Computed values

formula  system  theory  remark  result
polar o-HfO$_{2}$ co-doped with cation-site Y (6.25%) and anion-site H (3.12%)  no applied stress, one quasirandom Hf$_{30}$Y$_{2}$O$_{62}$H$_{2}$ supercell, single-domain homogeneous reversal, Pbcm-mediated, O crossing from one side of the cation planes to the other  DFT-LDA  not checked against measurements  switching barrier 151.1 meV per formula unit; energy of the reversed state relative to the start, with the dopants left in place -0.1 meV per formula unit; spontaneous polarization (half the charge switched along c) 66.4 μC/cm²
Sr,W-codoped polar orthorhombic ZrO$_{2}$ (Pca2₁) with 6.25% Sr and 6.25% W on the cation sites  zero stress, single Zr$_{28}$Sr$_{2}$W$_{2}$O$_{64}$ SQS, homogeneous polarization switching via the tetragonal phase  DFT-LDA  not checked against measurements; probably an upper bound  switching barrier 17.7 meV per formula unit
wurtzite GaN with Ca on 16.7% of the cation sites and Sn on 16.7% of the cation sites  stress-free, one quasi-random Ga32Ca8Sn8N48 cell, lowest unconstrained path found for polarization reversal in 48 formula units  HSE06 on r2SCAN+rVV10 geometries  not checked against measurements  switching barrier 75.6 meV per formula unit
Mg,W-codoped polar orthorhombic Hf$_{0.5}$Zr$_{0.5}$O$_{2}$ (Pca2₁) with 6.25% Mg and 6.25% W on the cation sites  fully relaxed, one Hf$_{14}$Zr$_{14}$Mg$_{2}$W$_{2}$O$_{64}$ SQS, lowest unconstrained polarization switching pathway found for 32 f.u.  HSE06 on r2SCAN+rVV10 geometries  not checked against measurements  switching barrier 26.1 meV per formula unit